Compound & System & Functional & Remark & Result \\
\hline
hydroxylated m-HfO2(001) at a bridging OH coverage of 7.6 nm⁻² & C atom (in CH3AlCl; bonded to 3 H and Al) of the adsorbed product of the step O-H* + AlMe2Cl → O-AlMeCl* + CH4, 0.95 nm⁻² coverage & r2SCAN+rVV10 & the product may have lower forms & shortest bond length C-H 1.09 Å; longest bond length C-H 1.10 Å; bond length C-Al 1.96 Å; height above the adsorbate-free surface's top heavy atom 2.6 Å \\
AlN(0001) slab with three F adatoms per four first-layer Al atoms & C atom (bonded to 3 H and Si, and to Al of the surface; one of 2 alike) of intact adsorbed SiMe3Cl, 1.00 nm⁻² coverage & r2SCAN+rVV10 & the slab has an unscreened polarization field; at best metastable, as a reacted form is lower; a bond of the surface opens & shortest bond length C-H 1.10 Å; longest bond length C-H 1.11 Å; bond length C-Si 1.87 Å; bond length C-Al (to the surface) 2.35 Å; height above the adsorbate-free surface's top heavy atom 0.5 Å \\
β-Si3N4(0001) with 6.0 NH2 and 6.0 NH per nm² & C atom (in C9H24N3Zr; bonded to 2 H, N and C; one of 3 alike) of the adsorbed product of the step N-H* + Zr(NEtMe)4 → N-Zr(NEtMe)3* + HNEtMe, coverage 0.67 per nm² & r2SCAN+rVV10 & the product may have lower forms & shortest bond length C-H 1.10 Å; longest bond length C-H 1.11 Å; bond length C-N 1.46 Å; bond length C-C 1.52 Å; height above the adsorbate-free surface's top heavy atom 3.1 Å \\
hydroxylated anatase TiO2(001), with 4.7 terminal OH per nm² & C atom (in C6H18N3Zr; bonded to 3 H and N; one of 6 alike) of the adsorbed product of the step O-H* + Zr(NMe2)4 → O-Zr(NMe2)3* + HNMe2, coverage 0.78 per nm² & r2SCAN+rVV10 & the real surface's full reconstruction is left out; the product may have lower forms & shortest bond length C-H 1.09 Å; longest bond length C-H 1.10 Å; bond length C-N 1.46 Å; height above the adsorbate-free surface's top heavy atom 1.1 Å \\